Computed values

Calculations on the (111) surface plane of Ni2Te3O8 (C2/c) with DFT (r2SCAN) yield an adsorption energy of H2O on a metal or metalloid ion of -0.90 eV, an adsorption energy of CO on a metal or metalloid ion of -0.64 eV and an adsorption energy of CO on a metal or metalloid ion less that of H2O of 0.27 eV.

With HSE06 (on a learned potential's structures, which DFT didn't relax again where its forces were small, with any size correction from that potential's own relaxations, and in HSE06's lattice), we obtain for Ga3VO7 (R3m) a migration barrier for interstitial Cu along the easiest path, by HSE06 of 0.283 eV.

Calculations on Ga3Ge (Fm-3m) with DFT (r2SCAN) yield a volume of 18.4 Å³ per atom.

With an optimally tuned hybrid (PBE-based), we obtain for AgScW2O8 (P2/c) a tuned share of exact exchange at short range of 38.9 % and a spread of the Wannier function that it's tuned on of 0.83 Å².

Calculations on LuZrCN (P4/mmm) with DFT (r2SCAN) yield a net moment of 0.00 μB per atom.

Calculations on TlBiO3 (Pnma) with rev-vdW-DF2 yield a net moment of 0.00 μB per atom.

Calculations on substitutional fluorine on the oxygen site in alpha-YDS with the study of a defect in HSE06 (with r2SCAN's lattice and size correction) yield a defect's donor level by HSE06, below the conduction-band bottom of 2.03 eV, a defect's acceptor level by HSE06, above the valence-band top of 4.52 eV and a defect's deepest level by HSE06, from the nearer band edge of 2.03 eV.

Calculations on the (010) surface plane of SrCu4Si2 (Cmmm) with RPBE yield an adsorption energy of C by RPBE of 3.55 eV.

With DFT (r2SCAN), we obtain for tetragonal sodium thiophosphate (P-42_1c) a density of 2.24 g/cm³, an energy above competing phases of -44 meV/atom and a cohesive energy of 3.36 eV/atom. Experiment gives Na3PS4 (cubic, I-43m) a density of 2.2 g/cm³ (approximate value).

Calculations on Cu2ZnIn2S5 (C2221) with DFT (r2SCAN) yield a density of 4.63 g/cm³, an energy above competing phases of 3 meV/atom and a cohesive energy of 3.58 eV/atom.

Calculations on the (101) surface plane of YCoSn (Pnma) with DFT (r2SCAN) (remark: on (101), N next to Co and Y, H to Co) yield a barrier to splitting adsorbed NH3 in r2SCAN of 0.89 eV and a transition-state energy for splitting NH3 in r2SCAN of -0.186 eV.

Calculations on the (120) surface plane of YAP (yttrium orthoaluminate) with r2SCAN+rVV10 yield a surface energy of 2.07 J/m².

With DFT (r2SCAN), we obtain for the (121) surface plane of orthorhombic perovskite gadolinium orthogallate an ionization potential of 6.50 eV.

With r2SCANh, we obtain for Ga15Mo8BO48 (Fmm2) a net moment of 0.00 μB per atom.

With RPA, on RPBE's structures, we obtain for the (010) surface plane of orthorhombic dinickel germanide an adsorption energy of CO in the RPA of -1.06 eV.

Calculations on Ti4N5 (I4/m) with DFT (r2SCAN) yield a bulk modulus of 237 GPa.

Calculations on the (10-10) surface of Pd2SnSb (P-6m2) with RPBE (remark: on the Sn side of (10−10), with the saddle 0.07 eV below the gas) yield a barrier to splitting gaseous O2 in RPBE of 0.00 eV.

With DFT (r2SCAN), we obtain for HfTa2C2 (Immm) a calculated band gap of 0.00 eV.

With DFT (r2SCAN), we obtain for Cs2(NO2)(NO3) (Ima2) a bulk modulus of 19 GPa.

With r2SCAN+rVV10, we obtain for the (100) surface of CuInGeS4 (I-4) a semilocal ionisation energy of 6.63 eV and a semilocal electron affinity of 4.96 eV.

With DFT (r2SCAN), we obtain for Tb3Be2Ge4 (C2/m) a bulk modulus of 96 GPa.

With hybrid DFT (HSE06), we obtain for Cs2AgVS4 (Fddd) a calculated band gap of 2.41 eV.

With DFT (r2SCAN), we obtain for Cu6MgO8 (Fm-3m) a density of 4.86 g/cm³, an energy above competing phases of 16 meV/atom, a cohesive energy of 4.19 eV/atom and a states at Fermi level of 0.17 per eV per atom.

Calculations on chalcopyrite AgAlSe2 (I-42d) with DFT (r2SCAN) yield an electronic permittivity by r2SCAN of 6.09.

With DFT (r2SCAN), we obtain for the (10-12) surface plane of YSc2N3 (P-3m1) a semilocal electron affinity of 3.19 eV and a semilocal ionisation energy of 3.53 eV.

Calculations on CuIn2PS2 (I-4m2) with DD-r2SCANH with spin-orbit coupling yield a calculated band gap of 0.86 eV.

With DFT (r2SCAN), we obtain for Zr4Pd2N (Fd-3m) an energy of formation of -1.01 eV per atom.

With DFT (r2SCAN), we obtain for the (110) surface of Sc2NiSi3 (Fmmm) (no spin) a work function of 4.24 eV.

Calculations on LaBiO3 (C2/c) with r2SCAN+rVV10 yield an energy of formation of -2.48 eV per atom.

Calculations on the (103) surface of La2IrPd3Ge4 (P4mm) with DFT (r2SCAN) yield a surface energy of 1.22 J/m².

With hybrid DFT (HSE06), we obtain for Cd4ZnTe5 (R3m) a calculated least direct gap of 1.53 eV and a calculated band gap with spin-orbit coupling of 1.22 eV. Measurements on Cd0.8Zn0.2Te (alloy, F-43m) find an optical gap of 1.57 eV (300 K, transmission cut-on energy, optical transmission).

With DFT (r2SCAN), we obtain for interstitial Mn in HfO2 (Pca21) a binding energy of one added Mn atom of -5.10 eV, a volume that one added Mn atom takes up of 10.6 Å³ and a change of the cell's net moment with one Mn atom added of 3 μB.